DFT results

Task: estimate the r2SCAN+rVV10//rev-vdW-DF2 result for CH3NH2 adsorbed on Mo(321) (remark: the same calculation in rev-vdW-DF2 missed its lab check on binding energies).
Answer: harmonic free energy of adsorption at 10 Pa (200 °C) -0.28 eV, harmonic free energy of adsorption at 10 Pa (300 °C) -0.04 eV and harmonic free energy of adsorption at 10 Pa (400 °C) 0.19 eV